Calculated properties

* Fm-3m LaSe(100) on Pmmn Ag3Sn(001): r²SCAN+rVV10 separation work 1.33 J/m2, shortest distance across the interface 3.20 Å, Φ(LaSe) − Φ(Ag₃Sn) -2.17 eV
* Pm-3m Ni3Ge(110) on Ia-3 In2O3(110): r²SCAN+rVV10 with HSE06 band edges (remark: this method failed a lab check: a barrier's change between two metals on one substrate) electron barrier height -0.103 eV, hole barrier height 2.71 eV
* SiO₂(110) (I-42d)/monoclinic TaON(100): r²SCAN+rVV10 separation work 2.93 J/m2, shortest distance across the interface 1.65 Å, potential step due to the interface dipole 1.30 eV
* Aurivillius-phase SrBi₂Nb₂O₉(011) [Cmc2₁]: r2SCAN meta-GGA (remark: perhaps lowered by a distortion) specific surface energy 0.95 J/m2
* P63/mmc Sr(0001) on Fm-3m PbF2(111): r²SCAN+rVV10 (remark: this method failed a lab check: work of separation) separation work 1.05 J/m2
* tetragonal ZnGa₂Te₄(100)/monoclinic Ga₂O₃(100) interface: r²SCAN+rVV10 with HSE06 band edges valence band lineup (ZnGa₂Te₄ measured from Ga₂O₃) 2.10 eV, conduction band lineup (ZnGa₂Te₄ measured from Ga₂O₃) -0.529 eV
* ScNiP [Pnma]: r2SCAN meta-GGA average volume per atom 13.8 Å3/atom
* cubic MgSc₂S₄(100)/cubic MgS(100) interface, coincidence cell 2: r²SCAN+rVV10 with HSE06 band edges valence band lineup (MgSc₂S₄ measured from MgS) -0.602 eV, conduction band lineup (MgSc₂S₄ measured from MgS) -1.83 eV
* cubic Ag(111)/cubic Gd₂Sn₂O₇(110): r²SCAN+rVV10 with HSE06 band edges (remark: this method failed a lab check: a barrier's change between two metals on one substrate; 4f levels left out) electron barrier height 1.74 eV, hole barrier height 2.81 eV
* cubic Y₂Ti₂O₇(100)/monoclinic TaON(100) interface: r²SCAN+rVV10 with HSE06 band edges valence band lineup (Y₂Ti₂O₇ measured from TaON) -0.0120 eV, conduction band lineup (Y₂Ti₂O₇ measured from TaON) 1.41 eV
* cubic LaSe(100)/cubic Al(100): r²SCAN+rVV10 separation work 1.39 J/m2, shortest distance across the interface 3.14 Å, Φ(LaSe) − Φ(Al) -1.98 eV
* BeZnGe₂As₄ [I-4]: r2SCAN meta-GGA calculated band gap 0.91 eV